DFT results

bare amorphous HfO2, tricarbonyl(trimethylenemethane)ruthenium adsorbed on a full inhibitor layer of aniline (bound by aniline → C6H6N* + H*; 1.7 per nm²), less one molecule per cell,, 1.19 nm² cell; transition-state theory on HSE06-D3(BJ)//r2SCAN+rVV10 (remark: not checked against measurements; one patch of a glass that a learned potential made; the reference layer relaxed to a lower form; with estimated vibrations); Arrhenius activation energy of molecular desorption (250 °C): 1.08 eV; log10 of the rate constant of molecular desorption in s⁻¹ (150 °C): 4.9; log10 of the rate constant of molecular desorption in s⁻¹ (250 °C): 7.4; log10 of the rate constant of molecular desorption in s⁻¹ (350 °C): 9.1